DFT results

Calculations on TlCrSe2 [R-3m, no. 166] with DFT (r2SCAN) yield a volume of 23.6 Å³/atom.